Simulation summary

formula & space group & measured & functional & theoretical E$_g$^dir [eV] \\
\hline
NaB$_3$O$_5$ & P2$_1$/c, #14 & - & HSE06+D3 & 7.16 \\
hexagonal GaInO$_3$ & - & GaInO3 (β-Ga2O3 type, C2/m): band gap = 3.3 eV (approximate) & B3LYP & 3.58 \\